{"formula": "ferroelectric orthorhombic hafnium dioxide", "case": "Ti-for-Hf substitution (Ti_Hf), charge -2, spin 1, about C1 symmetry, nucleus: Hf with 7 O at 2.06 to 2.28 Å, 3.51 Å from the atom with the most spin", "xc": "r²SCAN on HSE06 geometries", "remark": "hardly checked against measurements for such a metal; the electron may be partly the host's own; the isotropic part lacks core polarization", "isotropic hyperfine coupling constant of ¹⁷⁷Hf [MHz]": 2.54, "¹⁷⁷Hf dipolar HFC A_dip (A∥ = A_iso + 2A_dip) [MHz]": 0.13}
{"formula": "ordered Hf0.5Zr0.5O2", "sg": "No. 7", "case": "W–Mg defect pair (W_Hf–Mg_Hf), polar orthorhombic phase, Hf and Zr in alternate (001) planes, charge -2, spin 1, about C1 symmetry, nucleus: Hf with 7 O at 2.05 to 2.25 Å, 3.53 Å from the atom with the most spin", "xc": "HSE06", "remark": "hardly checked against measurements for such a metal; the isotropic part lacks core polarization", "isotropic hyperfine coupling constant of ¹⁷⁷Hf [MHz]": 4.21, "¹⁷⁷Hf dipolar HFC A_dip (A∥ = A_iso + 2A_dip) [MHz]": 0.27}